amorphous Si3N4, surface groups: 4.3 NH2/nm² + 4.3 NH/nm², reaction [CH3O3S]* + HfCp(NMe2)3 → NMe2* + [CH3O3S]Hf(C5H5)(NMe2)2 (HfCp(NMe2)3 = (cyclopentadienyl)tris(dimethylamido)hafnium) at a full inhibitor layer of methanesulfonic acid (bound by MeSO3H + NH2* → CH3SO3* + NH3; 3.4 per nm²), 10 Pa gas pressure, 1.16 nm² cell by transition-state theory on rev-vdW-DF2//r2SCAN+rVV10 (remark: not checked against measurements; from a constrained structure, not a true saddle; its edge-sharing tetrahedra may be unusually reactive; one patch of a glass that a learned potential made; the slab has a lower form; with estimated vibrations) → log10 of the rate constant of the reaction from the adsorbed state in s⁻¹ (250 °C) -29.8
wurtzite GaN with Ca on 25% of the cation sites and Ti on 25% of the cation sites, stress-free, one quasi-random Ga24Ca12Ti12N48 cell by HSE06 (remark: not checked against measurements) → longitudinal sound speed along c at open circuit 6.88 km/s
reaction [WOF4(OH)]⁻(aq) ⇌ [WO2F4]²⁻(aq) + H⁺(aq) by ωB97M-V/SMD//B3LYP-D4 with 12 explicit outer waters (remark: this method missed its lab check; the method's mean absolute error on like measurements is 1.6 log units) → pKa at 25 °C -2.1, standard Gibbs energy of reaction at 25 °C -11.9 kJ/mol
amorphous phase of InGaZnO4 (270 K/ps quench), O atom (of a hydroxyl; neighbours Zn at 1.97 Å (which has 4 O), In at 2.29 Å (6 O), In at 2.50 Å (6 O); H at 0.987 Å; 0.99 Å from the defect) at interstitial H (charge -1; as a hydroxyl; nearest metals Zn at 2.2 Å, Zn at 2.3 Å, In at 2.5 Å, In at 2.6 Å and In at 2.7 Å) by r2SCAN ΔSCF (remark: a learned potential made the glass; metals trap two of the electrons, and in HSE06 such forms are almost never as stable as charge +1; includes a lasting rearrangement of the glass; without the cell's charged background, about 0.2 eV higher per unit of positive charge) → core-level O 1s binding-energy shift (relative to its element's mean in the defect-free film) 1.08 eV
single Pt atom on suspended 1H-MoS2 monolayer with a 21.8° 5-7 tilt grain boundary having S-S bonds by rev-vdW-DF2 on r2SCAN+rVV10 geometries (remark: the same calculation in r2SCAN+rVV10 missed its lab check) → binding energy (at its deepest site, against the free atom, positive if bound) 5.92 eV, energy relative to the free atom (at the transition state for passing through) -4.32 eV, energy relative to an adatom on the pristine sheet (at its deepest site) -2.84 eV, energy relative to an adatom on the pristine sheet (at the transition state for passing through) -1.24 eV
a-SiO2 (4.1 OH/nm²), reaction O-H* + Mo(C6H6)2 → O-Mo(C6H6)(C6H6·H)* at a full inhibitor layer of (dimethylamino)trimethylsilane (bound by SiMe3(NMe2) + H* → SiC3H9* + C2H7N; 2.8 per nm²), 1.45 nm² supercell by optB88-vdW//r2SCAN+rVV10 (remark: not checked against measurements; a spectator ligand has slipped on or left its metal; a structure isn't fully relaxed; one patch of a glass that a learned potential made; the slab has a lower form) → transition-state energy (relative to the separated reactants) 2.56 eV, shift of the transition-state energy by the inhibitor (inhibited less uninhibited surface, each at its best site) 2.98 eV, reaction energy (from the separated reactants to the adsorbed products) 1.27 eV
adsorbate-free Ru (0001) facet, surface Ru atom (bonded to 9 Ru, and to N and Ta of the adsorbate; 0.2 Å above the adsorbate-free surface's top heavy atom; one of 3 alike) beside the adsorbed product of the step Ta(NMe2)5 → Ta(NMe2)4* + NMe2*, coverage 0.99 × 10¹⁴ cm⁻² by r2SCAN+rVV10 (remark: the product may have lower forms) → shortest bond length Ru-Ru 2.64 Å, longest bond length Ru-Ru 2.89 Å, bond length Ru-N (to the adsorbate) 2.21 Å, bond length Ru-Ta (to the adsorbate) 2.77 Å
the gas-phase ion-pair formation e⁻ + Ru(PhEt)(chd) → Ru(chd)⁻ + PhEt⁺ + e⁻, PhEt: ethylbenzene, chd: 1,3-cyclohexadiene by PBE0-D3(BJ)//ωB97X-D3(BJ) (remark: not checked against measurements) → thermochemical threshold energy at 0 K 11.24 eV